Computed values

GGA-PBEsol predicts that Pb<sub>2</sub>SnS<sub>3</sub> in P-3m1 has an elastic constant C<sub>44</sub> of 51.71 GPa, a ν<sub>H</sub> of 0.265, a polycrystalline longitudinal sound velocity of 3.873 km/s, a polycrystalline transverse sound velocity of 2.189 km/s and a Debye temperature from elastic wave velocities of 247.9 K. Experiment gives unstrained AgInO2 (α, delafossite, R-3m) a band gap of 1.9 eV. HSE gives delafossite silver indium oxide ((11-20) plane strained biaxially by -1.6%) a theoretical electronic band gap of 1.7 eV. GGA-PBEsol gives CuSnAsSe in R3m a volume of 24 A^3/atom. GGA-PBEsol gives Cs3KH4 in Cmmm a Debye temperature from elastic wave velocities of 168.9 K. optB86b-vdW predicts that CaCd<sub>2</sub>Zn<sub>2</sub>Te<sub>5</sub> in R3m has a theoretical electronic band gap of 0.6 eV. r²SCAN predicts that MgIrZn in I4mm has a formation enthalpy of -0.3 eV per atom. TPSSh predicts that zinc aluminate spinel has a theoretical electronic band gap of 5.2 eV. PET-OMAD-S (machine-learned potential) predicts that TiMo<sub>3</sub>B<sub>4</sub> in Pmm2 (remark: without LO-TO splitting) has a highest phonon wavenumber at q = 0 (without LO–TO splitting) of 689 1/cm. In experiments on GaSb (F-43m), the band gap is 0.75 eV (zincblende, 300 K). HSE gives gallium(III) antimonide (GaSb) a theoretical electronic band gap of 0.8 eV. r²SCAN gives CaMg<sub>2</sub>S<sub>3</sub> in Immm an a of 3.779 Å, a b-axis length of 5.444 Å, a c-axis lattice parameter of 11.37 Å, a volumetric mass density of 2.624 g/cm3, a mean NN distance of 2.616 Å and an average distance d<sub>avg</sub> from S to the 6 nearest atoms of 2.693 Å. GGA-PBEsol gives NaLa2TaS2O4 in P1 an ε(0) of 21. optB86b-vdW predicts that TaW<sub>2</sub>N<sub>3</sub> in P4/mmm (remark: without LO-TO splitting) has a highest phonon wavenumber at q = 0 (without LO–TO splitting) of 648 1/cm. rVV10 predicts that AgGaP<sub>2</sub>S<sub>6</sub> in C2 has a theoretical electronic band gap of 0.7 eV. r2SCAN+D4 predicts that BaGaAlS<sub>4</sub> in P4/nbm has a formation enthalpy of -1.6 eV per atom. r2SCANh gives In<sub>2</sub>Ga<sub>3</sub>N<sub>5</sub> in I-4m2 a volume of 13 A^3/atom. HSE06+BSE gives Hf<sub>2</sub>N<sub>2</sub>S in Immm (ε_[010] = -2.4%, uniaxial) a binding energy of the lowest zero-momentum exciton of 0.249 eV, a photon energy of the first optically allowed exciton resonance of 2.948 eV and a real part of the complex refractive index at 589 nm with excitonic effects of 2.873.